compound, symmetry, case, method, remark, result
Sr in place of Zr at the 180° domain wall on (010) in polar orthorhombic (Pca21) ZrO2, -, "with the tetragonal pattern reversed and the polar layers in register, which is locally Pbca, charge -2, defect at (0, 0, 0) of the non-polar parent's cell, one defect per 54 Å² of wall, wall moving with oxygen crossing the cation plane", LDA on r2SCAN+rVV10 geometries, "not checked against measurements; uncorrected for its images' field, which can attract the wall", "energy barrier for the domain wall to step through the defect in the easier direction 0.638 eV; barrier to the wall stepping through the defect in the less favourable direction 0.723 eV; largest overall uphill energy for the domain wall to get past the defect, easier of the two directions 0.795 eV; overall activation energy for the domain wall to cross the defect, harder direction 0.888 eV"
amorphous In-Ga-Zn oxide (In:Ga:Zn = 1:1:2), -, "In atom (bonded to 6 O; 2.82 Å from the defect) at interstitial H (charge +1; as a hydroxyl; nearest metals Zn at 2.5 Å, Zn at 2.6 Å, In at 2.7 Å, In at 2.8 Å and Ga at 2.9 Å)", r²SCAN, "such values missed their lab check, which had only other elements; a learned potential made the glass; includes a lasting rearrangement of the glass", ¹¹⁵In C_Q 189 MHz; asymmetry parameter η of the electric field gradient tensor 0.36
"AlN(0001), with NH2 on three in four of the top Al atoms and NH3 on the rest", -, "reaction N-H* + Ru(cymene)(chd) → N-Ru(chd)(cymene·H)* (Ru(cymene)(chd) = (1,3-cyclohexadiene)(p-cymene)ruthenium), 1.00 nm² cell", r2SCAN+rVV10, this method missed its lab check on barriers; a lower path may exist; crowded by its periodic images; the polar slab has an unscreened field, barrier height measured from the adsorbed state 2.66 eV; TS energy relative to separated reactants 1.78 eV
the gas-phase ligand exchange SnCl4 + Si2H6 → SnHCl3 + SiH3SiH2Cl, -, -, ωB97X-D3(BJ), -, "Sn–Cl bond distance (reacting bond, first reactant) 2.28 Å; Sn-Cl Mayer BO (reacting bond, reactant 1) 1.04; Hirshfeld stockholder charge of the first reactant's tin atom 0.56 e; length of the reacting Si–H bond in the second reactant 1.49 Å; MBO of the reacting Si–H bond in reactant 2 0.95; Hirshfeld atomic charge of Si at the reaction center in reactant 2 0.2 e"
GaN, P63mc, "I2 stacking fault on (0001), repeated every 52 Å", TASK on r2SCAN geometries, not checked against measurements, calculated decrease in band gap 0.089 eV; VBM shift relative to the perfect crystal 0.046 eV; conduction band offset relative to the perfect crystal (positive upward) -0.043 eV
F_O in low-density a-InGaZnO4 (4.75 g/cm³), -, "at an O site originally bonded to Ga at 1.86 Å, Ga at 1.89 Å, In at 2.23 Å", HSE06 (relaxed in HSE06), a learned potential made the glass; not checked against measurements; one site in one model, (+/-) level's depth below the conduction band minimum -0.36 eV
intermediate in the aqueous oxidation of the Si-H bond of Si(OSiH3)(SiH3)2-H (a cluster model of silicon's native oxide) by HO2⁻, -, "3 further explicit waters, etchant at 1 mol/L, multistep oxidation; at this point: adduct", B3LYP-D4/C-PCM, -, Si–H(leaving group) distance 1.490 Å
a shorted capacitor of tetragonal (P4mm) PbZr0.5Ti0.5O3 (001) between Cu(001) electrodes, -, "17 cation planes thick, ending in PbO, ordered alloy, fcc Cu strained to fit the film, single domain, planes counted from the interface that the polarization points away from", r2SCAN+rVV10, not checked against measurements; an interface reacted, out-of-plane polar cation–anion displacement δz in cation plane 7 0.48 Å; out-of-plane polar cation–anion displacement δz in cation plane 8 0.36 Å; out-of-plane polar cation–anion displacement δz in cation plane 9 0.49 Å; out-of-plane polar cation–anion displacement δz in cation plane 10 0.36 Å; out-of-plane polar cation–anion displacement δz in cation plane 11 0.49 Å; out-of-plane polar cation–anion displacement δz in cation plane 12 0.36 Å
"thermal ALD of NiSi2 on Si-terminated NiSi2(111) from Ni(iPr-dad)2, then SiH3Cl", -, "doses: 10 Pa for 2 s then 100 Pa for 10 s, with 5 s purges, iPr-dad: 1,4-diisopropyl-1,4-diazabutadiene", a mean-field microkinetic model on r2SCAN+rVV10//rev-vdW-DF2 (worse than guessing on published processes), "this model missed its lab check; growth from the precursor alone may be false; the model has no sink for the precursor's carbon, so any that stays limits growth; some by-products' volatility is assumed; no growth of NiSi2, with solid SiC favoured; that may be false, as this functional puts deposition too far uphill", net growth per cycle (GPC) of Ni at 100 °C 0.00 atoms/nm²; net growth per cycle (GPC) of Si at 100 °C 0.00 atoms/nm²
a-SiO2 (4.1 OH/nm²), -, "MoO2Cl2 adsorbed on a full inhibitor layer of (diethylamino)trimethylsilane (bound by SiMe3(NEt2) + H* → SiC3H9* + C4H11N; 2.8 per nm²), less one molecule per cell,, 1.45 nm² cell", transition-state theory on optB88-vdW//r2SCAN+rVV10, not checked against measurements; one patch of a glass that a learned potential made; the slab has a lower form; with estimated vibrations, decadic logarithm of the molecular desorption rate constant in s⁻¹ at 250 °C 11.4; decadic logarithm of the molecular desorption rate constant in s⁻¹ at 400 °C 12.8
TiBr3 adsorbed on N/Ti-terminated TiN(100), -, -, rev-vdW-DF2, this method missed its lab check on binding energies, "ΔG_ads (harmonic approximation, 200 °C, 10 Pa) -1.94 eV; ΔG_ads (harmonic approximation, 300 °C, 10 Pa) -1.66 eV; ΔG_ads (harmonic approximation, 400 °C, 10 Pa) -1.38 eV"
4H-silicon carbide, "P63mc, hexagonal", "oxygen at an interstitial site (O_i), net spin 1 μB at charge -1 and 0 μB at charge -2, in a metastable form at charge -1", HISS, one charge is never the lowest (negative U); such values missed their lab check, "vertical emission energy for radiative electron capture at charge state -1 0.63 eV; vertical photoionization energy for electron emission from charge state -2 3.27 eV; vertical luminescence energy for valence-band hole capture, initial defect charge -2 0.41 eV; E_abs for hole photoemission to the valence band from q = -1 (vertical) 3.06 eV"
reaction ZrF4(g) + Si2H6(g) → Zr(SiH3)F3(g) + SiH3F(g), -, -, r2SCAN-D4//ωB97X-D3(BJ), not checked against measurements, ΔH_rxn at 298 K 105.4 kJ mol⁻¹
Co/Si-terminated CoSi(100) with adsorbed SiCl3, -, -, rev-vdW-DF2, -, "Bader charge on the adsorbate (net) -0.27 e; ΔWF on adsorption, 1.17 nm² per adsorbate 0.58 eV; ω_max of the adsorbate (harmonic) 505 cm-1"
hexagonal Ni1 Pd1 Si1, "P-62m, hexagonal", r2SCAN structure, PBEsol + Boltzmann transport with a constant mean free path, the same calculation in r2SCAN missed its lab check; the mean Hall coefficient's sign depends on the scattering that is assumed, "weak-field ordinary Hall coefficient at 295 K with the magnetic field along the a axis 7.76 ×10⁻¹⁰ m³/C; low-field ordinary Hall coefficient RH at 295 K for B ∥ c -6.54 ×10⁻¹⁰ m³/C; orientation-averaged normal Hall coefficient at 295 K (low field, negative for n-type conduction) 2.99 ×10⁻¹⁰ m³/C"
SiCl4 adsorbed on bare Ni(111), -, "coverage 1.20 per nm², intact", vdW-DF2, "the same calculation in r2SCAN+rVV10 missed its lab check; at best metastable, as a reacted form is lower in r2SCAN+rVV10", E_ads (negative for stable adsorption) -0.39 eV